DFT results

rVV10 predicts that a substitutional bromine impurity at the selenium site (Br(Se)) (site 5 of 5) in ordered TaPtSe₂.₅Te₁.₅ (P3m1) (site fraction 1/20) has a D(E) averaged from about 0.4 eV below to about 0.4 eV above E_F of 0.475 states/eV per atom.
r²SCAN+SOC predicts that Pd2Au3In3 (P31m) has a D(E) averaged from about 0.4 eV below to about 0.4 eV above E_F of 0.232 states/eV per atom.
r²SCAN+rVV10 predicts that a neutral palladium antisite on the magnesium site (Pd(Mg)) in MgPd₆Sc (P4/mmm) (supercell size: 32 atoms) has a D(E) averaged from about 0.4 eV below to about 0.4 eV above E_F of 0.798 states/eV per atom.
DFT (r2SCAN) predicts that Be substituting for Ru in B2 RuAl (Pm-3m) (1 in 16) has a D(E) averaged from about 0.4 eV below to about 0.4 eV above E_F of 0.633 states/eV per atom.
HISS predicts that Ag substituting for Ru in Ta6VRu (I4/mmm) (1 in 4) has a D(E) averaged from about 0.4 eV below to about 0.4 eV above E_F of 0.713 states/eV per atom.
BEEF-vdW gives a substitutional gold impurity at the ruthenium site (Au(Ru)) in AlNbNiRu (F-43m) (site fraction 1/8) a D(E) averaged from about 0.4 eV below to about 0.4 eV above E_F of 0.890 states/eV per atom.
DFT (PBEsol) predicts that a substitutional lutetium impurity at the titanium site (Lu(Ti)) (8-fold site) in Sn₃Ti₅ (P6₃/mcm) (site fraction 1/20) has a D(E) averaged from about 0.4 eV below to about 0.4 eV above E_F of 0.940 states/eV per atom.
hybrid DFT (HSE06) gives Sn substituting for Ga (site 2 of 3) in In3Ga3N4As2 (P3m1) (1 in 9) a D(E) averaged from about 0.4 eV below to about 0.4 eV above E_F of 0.126 states/eV per atom.
r²SCAN+D3(BJ) gives the neutral tantalum self-interstitial (Taᵢ) in HfSe₆TaTi (P3m1) (supercell size: 36 atoms) a D(E) averaged from about 0.4 eV below to about 0.4 eV above E_F of 0.409 states/eV per atom.
DFT (r2SCAN) predicts that a neutral nickel vacancy defect (Vac(Ni)) (site 4 of 4) in Al₆CoNi₄Rh (Pmm2) (supercell size: 24 atoms) has a D(E) averaged from about 0.4 eV below to about 0.4 eV above E_F of 0.386 states/eV per atom, a spin polarization around the Fermi energy of 2.02 % and a largest single-site spin moment (m_max) of 1.051 Bohr magnetons.
hybrid DFT (HSE06) predicts that Ta2CrB2 (P4/mbm) has a D(E) averaged from about 0.4 eV below to about 0.4 eV above E_F of 0.190 states/eV per atom.
DFT (PBEsol) predicts that a substitutional rhenium impurity at the tantalum site (Re(Ta)) in C15 Cr₂Ta (site fraction 1/8) has a D(E) averaged from about 0.4 eV below to about 0.4 eV above E_F of 1.129 states/eV per atom.